Calculated properties

[MACE-MPA-0 (machine-learned potential)] orthorhombic CaInIr (space group Pnma, #62): softest optical mode frequency at q = 0 (negative if unstable) = 51.41 1/cm
[MACE-MPA-0 (machine-learned potential)] rhombohedral ordered Cs1.5K1.5P (space group R-3m, #166): V/N = 51.9 Å³/atom
[PET-OMat-S (machine-learned potential)] tetragonal BaMnP2V (space group I-4m2, #119): compression modulus = 56 GPa
[PET-OMat-S (machine-learned potential)] monoclinic Co2Mn2NiPdPt2 (space group C2/m, #12): softest optical mode frequency at q = 0 (negative if unstable) = 81.25 1/cm
[SevenNet-l3i5 (machine-learned potential)] rhombohedral AlCo3Sc2 (space group R-3m, #166): V/N = 14.3 Å³/atom
[DFT (r2SCAN)] Y2Si2O7 (space group Fd-3m), +1% uniaxial strain along [110], other dimensions held (remark: doubtful): effective mass of electrons = 1.35 m_e
[DFT (r2SCAN)] Mn3Ge (space group Pm-3m): net magnetic moment μ = 2.30 μ_B/atom [lab value: Mn3Ge (D0_22, I4/mmm): saturation moment per atom = 0.23 μB (298 K, composition Mn3.4Ge)]
[PBEsol+DMFT] monoclinic N5VW3 (space group Cm, #8): largest long-lived d-shell local moment in the paramagnetic state = 0.524 μ_B, largest instantaneous d-electron local moment = 1.770 μ_B, quasiparticle mass enhancement 1/Z = 1.317
[DFT (r2SCAN)] trigonal As2KPb2Rb (space group P3m1, #156): effective mass of electrons = 0.34 m_e
[hybrid DFT (HSE06)] Co2PtAl3 (space group P4/mmm): V/N = 12.2 Å³/atom
[WC] monoclinic MgO4Sr (space group C2, #5), +1.5% biaxial strain in the (100) plane, other dimensions held: m_h* (harmonic average over directions) = 1.892 m_e
[hybrid DFT (HSE06)] tetragonal CdF6K2Zn (space group P4/mmm, #123), at 3 GPa: V/N = 15.0 Å³/atom
[DFT (PBEsol)] FeC4N6 (space group P42/mnm): effective mass of electrons = 1.51 m_e
[SevenNet-l3i5 (machine-learned potential)] rhombohedral Cd5Hg2S7 (space group R3m, #160): softest optical mode frequency at q = 0 (negative if unstable) = 18.29 1/cm
[hybrid DFT (HSE06)] monoclinic MoO8V2 (space group C2/m, #12), at 6 GPa: computed min. direct gap = 1.952 eV
[DFT (r2SCAN)] Co3Ga2In2 (space group R-3m): V/N = 14.8 Å³/atom
[PET-MAD-S 1.6 (machine-learned potential)] monoclinic BaCa2Sn4SrZn4 (space group C2/m, #12): V/N = 27.3 Å³/atom
[DFT-LDA] cubic LaLiNiSi (space group F-43m, #216): computed E_gap = 0.40 eV
[DFT (r2SCAN)] trigonal Ga2MgRh2Y (space group P-3m1, #164): formation enthalpy = -0.79 eV atom⁻¹
[rVV10] C9H9NO2 (space group P-1), +1.2% biaxial strain in the (001) plane (remark: doubtful): m_h* (harmonic average over directions) = 7.438 m_e
[PBEsol+SOC] hexagonal Fe6GaGe2 (space group P-62m, #189): density of electronic states g(E) within roughly 0.2 eV on either side of the Fermi level = 0.902 states/eV per atom, highest spin magnetic moment among all atomic sites = 2.168 μ_B, magnitude of the largest atomic orbital magnetic moment = 0.065 μ_B
[hybrid DFT (HSE06)] Ta3Nb4 (space group I4/mmm): density of electronic states g(E) within roughly 0.2 eV on either side of the Fermi level = 1.139 states/eV per atom
[rev-vdW-DF2] monoclinic PtS8Sn2V (space group P2/m, #10), -2.4% uniaxial strain along [100]: net magnetic moment μ = 0.08 μ_B/atom
[revTPSS] Zr6CN5 (space group C2/m), -1% uniaxial strain along [010]: density of electronic states g(E) within roughly 0.4 eV on either side of the Fermi level = 0.283 states/eV per atom
[MACE-MPA-0 (machine-learned potential)] orthorhombic B2CdO4 (space group Cccm, #66): G_Hill = 53.99 GPa, isotropic Young's modulus in the Voigt–Reuss–Hill (VRH) scheme = 140.4 GPa, Poisson's ratio (Hill) = 0.300, longitudinal wave speed c_L in a polycrystal = 6.277 km/s, transverse elastic wave velocity in the polycrystal = 3.353 km/s, Debye temperature derived from elastic moduli = 521.4 K
[DFT (PBEsol)] TaNbVN3 (space group P3m1): V/N = 9.9 Å³/atom
[DFT (r2SCAN)] trigonal BiO6PSr (space group P312, #149): formation enthalpy = -1.96 eV atom⁻¹
[DFT (PBEsol)] CsKHgPb (space group Ama2) (remark: doubtful): mean clamped-ion dielectric constant = 16.54, orientationally averaged refractive index in the long-wavelength limit = 4.067
[PET-OMat-S (machine-learned potential)] orthorhombic Hg3Ni6TaV2 (space group Cmmm, #65), on the lattice of TaV2Ni6Zn3: compression modulus = 303 GPa
[DFT (r2SCAN)] hexagonal B2Hf, +2% uniaxial strain along [1-100]: density of electronic states g(E) within roughly 0.2 eV on either side of the Fermi level = 0.103 states/eV per atom, total energy per atom referenced to zero strain = 6.997 meV atom⁻¹, longitudinal stress in uniaxial tension (+) or compression (−) = 11.16 GPa
[GW (G0W0 from HSE06)] monoclinic AgHgKS2 (space group C2/m, #12), -3% biaxial strain in the (010) plane: computed E_gap = 1.52 eV
[DFT-LDA] beta-O (space group R-3m, #166), -2% biaxial strain in the (0001) plane (remark: doubtful): m_h* (harmonic average over directions) = 2.955 m_e